{"compound": "Zr-Pd-Zn compound Zr₃Pd₂Zn₇", "space_group": "C2/m", "system": "neutral Va_Zr center (15-fold site), 36-atom host supercell", "method": "DFT-HSE06", "average DOS within approximately ±0.4 eV of the Fermi level [states/eV per atom]": 0.563}
{"compound": "Co-Pt-Ni compound Co₃PtNi₂", "space_group": "P3m1", "system": "(112̄0) surface, 6.4 Å slab", "method": "DFT-PBEsol", "surface formation energy [J m⁻²]": 2.45}
{"compound": "Ca₂AgGa₃Ge₄ (calcium silver gallium germanide)", "space_group": "C222", "system": "Sn_Ga center (4-fold site), sublattice concentration 1/9", "method": "DFT (LDA)", "average DOS within approximately ±0.4 eV of the Fermi level [states/eV per atom]": 0.324}
{"compound": "Ti3Ir2Ge3", "space_group": "P-62m", "system": "neutral Ti-on-Ir antisite, 24-atom cell, from the pure elements", "method": "DFT-PBEsol", "defect formation energy [eV]": 1.74}
{"compound": "FePdSb₄ (iron palladium antimonide)", "space_group": "P2₁/c", "system": "(010) surface, 12.7 Å slab", "method": "HISS", "computed band gap Eg [eV]": 0.00}
{"compound": "Br₃ClGaOTa", "space_group": "P1", "method": "DFT (LDA)", "remark": "doubtful: it includes the strain energy of another functional's geometry", "mixing enthalpy with respect to C2 TaGaOCl₄ and C2 TaGaOBr₄ [meV per atom]": 2.556}
{"compound": "Hf₆ZrNbN₈ (hafnium zirconium niobium nitride)", "space_group": "P3m1", "method": "PET-OMAD-S (machine-learned potential)", "compression modulus [GPa]": 251}
{"compound": "ordered Al₀.₇₅In₀.₂₅O", "space_group": "Amm2", "method": "DFT-PBEsol", "hole effective mass (harmonic mean over directions) [m₀]": 0.955, "frequency of the highest optical mode at Γ in the computed cell [cm-1]": 700.4}
{"compound": "Au-Al compound Au₇Al₃", "space_group": "P6₃mc", "system": "neutral Al_Au center (12-fold site), 40-atom cell, Al-rich growth conditions", "method": "PET-MAD-S 1.6 (machine-learned potential)", "defect formation energy [eV]": -0.15}
{"compound": "C₂NZr₆", "space_group": "P4₂/mnm", "system": "(110) surface, 7.7 Å slab", "method": "DFT-HSE06", "remark": "doubtful: it includes the strain energy of another functional's geometry", "surface formation energy [J m⁻²]": 2.23}
{"compound": "orthorhombic MgSiN2", "space_group": "Pna21", "system": "V substituting for Si, 1 in 8", "method": "DFT-PBEsol", "substitutional energy [eV]": 1.96}
{"compound": "Ca₄Cu₂O₃S₃", "space_group": "C2", "method": "DFT-r2SCAN", "mean nearest-neighbour distance of O [Å]": 1.902, "mean nearest-neighbour distance of S [Å]": 2.196}
{"compound": "ordered Ge₂.₅Si₄.₅C", "space_group": "Pmm2", "method": "GFN1-xTB (tight binding)", "average DOS within approximately ±0.4 eV of the Fermi level [states/eV per atom]": 0.100}
{"compound": "lanthanum aluminum oxide", "space_group": "Imma", "method": "DFT-HSE06", "computed widest gap in the density of states around EF [eV]": 5.218, "computed E_LUMO − E_HOMO [eV]": 5.218, "observed": "LaAlO3 (perovskite): band gap 5.6 eV (d-state bandgap)"}
{"compound": "V4O2H7F", "space_group": "P1", "method": "PET-OMat-S (machine-learned potential)", "remark": "doubtful: the cell and its end members may not have kept one structure", "mixing enthalpy with respect to C2/c V₂OF₄ and C2/c V₂OH₄ [meV per atom]": 25.75}
{"compound": "YScRh₂Te₂ (yttrium scandium rhodium telluride)", "space_group": "P4̄m2", "method": "DFT-r2SCAN", "mixing enthalpy with respect to F4̄3m ScRhTe and F4̄3m YRhTe [meV per atom]": 9.689}
{"compound": "Sn2Ge3C", "space_group": "P3m1", "method": "MACE-MPA-0 (machine-learned potential)", "shear modulus (VRH average) [GPa]": 22.85, "Hill Young's modulus EH [GPa]": 61.04, "elastic constant C11 [GPa]": 88.59, "elastic constant C12 [GPa]": 47.77, "elastic constant C13 [GPa]": 41.31, "elastic constant C33 [GPa]": 121.8}
{"compound": "AlAs₆Ga₆InSb₂", "space_group": "Pm", "method": "r²SCAN+D3(BJ)", "remark": "doubtful: it includes the strain energy of another functional's geometry", "mixing enthalpy with respect to R3m Ga₃AlAs₃Sb and R3m Ga₃InAs₃Sb [meV per atom]": -2.199}
{"compound": "manganese metagermanate", "space_group": "Cmcm", "method": "PBEsol+SOC", "remark": "not the ground state", "highest spin magnetic moment among all atomic sites [μ_B]": 4.451, "maximum absolute local orbital moment [μ_B]": 0.001, "observed": "MnGeO3 (orthopyroxene (enstatite type), Pbca): ordered moment 4.37 μB (for Mn, 1.1 K, first Mn sublattice, neutron diffraction)"}
{"compound": "GaInSe₃TeZn", "space_group": "P1", "system": "neutral Seᵢ center, 35-atom host supercell", "method": "DFT-r2SCAN", "largest host-atom relaxation distance [Å]": 0.840}
{"compound": "Pa₃As₄ (protactinium arsenide)", "space_group": "I4̄3d", "system": "Ge_As center, sublattice concentration 1/16", "method": "DFT-HSE06", "average DOS within approximately ±0.4 eV of the Fermi level [states/eV per atom]": 0.962}
{"compound": "La-Y-Ru-Cu compound LaYRuCu", "space_group": "F4̄3m", "system": "(110) surface, 4.9 Å slab", "method": "WC", "remark": "doubtful: it includes the strain energy of another functional's geometry", "surface formation energy [J m⁻²]": 1.05}
{"compound": "HfRhNiZn", "space_group": "I-4m2", "system": "Mo substituting for Hf, 1 in 8", "method": "DFT-PBEsol", "substitutional energy [eV]": 1.93}
{"compound": "MnNiO₈Se₂", "space_group": "P3̄m1", "system": "neutral Va_Se center, 36-atom simulation cell, with respect to the elemental phases", "method": "DFT-r2SCAN", "remark": "not the ground state; doubtful", "defect formation energy [eV]": 7.81}